Crystal, Space group, Case, Functional, Result
AlCu2Ti3, Pmmn, "ε_[010] = +2.4%, uniaxial", r2SCAN, volume per atom 15 Å³/atom
AgMo, Pmma, -, PBEsol, ΔEf 0.5 eV atom⁻¹